formula, space group, case, method, calculated band gap [eV]
zinc silicon nitride (ZnSiN2), R3m, "+3% biaxial strain in the (10-10) plane, other dimensions held", HSE06 hybrid DFT, 1.61